{"compound": "Al3 As1 Ga3 N5", "space_group": "P3m1, #156", "method": "MS2", "electronic DOS in a window of about ±0.4 eV centered on the Fermi energy [states/eV per atom]": 0.103}
{"compound": "Sc2Ru4GaTl", "space_group": "P4/mmm", "method": "vdW-DF2", "formation energy per atom [eV per atom]": -0.2}